Calculated properties

compound; space group; system; theory; cleavage energy [J/m²]
Mo2SSe2Te; P21/m; 2D slab, number of layers: 1; PET-MAD-S 1.6+D3(BJ) (machine-learned potential); 0.40